Simulation summary

| Crystal | Space group | Functional | Modulus of rigidity [GPa] | Modulus of elasticity in tension [GPa] |
|---|---|---|---|---|
| Zn2BeS3 | Cc | r2SCAN+rVV10 | 43 | 111 |